[our DFT code (PBE)] titanium on a film of 2 BeTe atomic layers on (110)-oriented GaP: n-type barrier height φBn = 1.50 eV, log10 of the mid-gap state density = 13.39 per eV and cm², work of separation W_sep = 0.607 J m⁻², slope parameter S = 0.31
[PBEsol interface lineup with HSE06 bulk band edges including spin-orbit coupling] NiSi2 on Si, type B, 1/3 P in plane 0, doped to 3 × 10²⁰ cm⁻³: n-type barrier height φBn = 0.533 eV
[our DFT code (r2SCAN)] calcium on (110)-oriented GaP capped with 1 atomic layers of silicon: n-type barrier height φBn = 1.20 eV
[VASP (PBE)] A-type CoSi₂/Si with B on 2/3 of the sites in plane 2 at a doping level of 3 × 10²⁰/cm³: n-type barrier height φBn = 0.528 eV, depth of EF in the slab's own bands = 0.00 eV, log10 of the p-type specific contact resistivity = -9.12 Ω cm²